Simulation summary

Calculations on ScBN2 [C2/m] (-2% uniaxial strain along [100]) with PET-OMat-S (machine-learned potential) yield a volume of 9.3 Å³/atom.
Calculations on In3Al2N2Sb3 [R3m] with MACE-MPA-0 (machine-learned potential) yield a shear modulus (Hill average) of 15.94 GPa, a Young's modulus (Hill average) of 43.69 GPa, an elastic constant C11 of 72.57 GPa, an elastic constant C12 of 42.82 GPa, an elastic constant C13 of 45.69 GPa and an elastic constant C33 of 100.2 GPa.
Calculations on ZnHg4Se2Te3 [I-4m2] (-1% biaxial strain in the (001) plane) with Stillinger-Weber (force field) yield a volume of 30.1 Å³/atom.
Calculations on Ga2Al2SSe5 [No. 164] with rev-vdW-DF2 yield a formation energy of -0.66 eV/atom.